DFT results

Sn<sub>3</sub>PbHgSe<sub>5</sub> (Cm, no. 8) by PBEsol (remark: doubtful: the cell and its end members may not have kept one structure) → mixing enthalpy with respect to C2/m Sn<sub>4</sub>HgSe<sub>5</sub> and C2/m Pb<sub>4</sub>HgSe<sub>5</sub> 0.830 meV/atom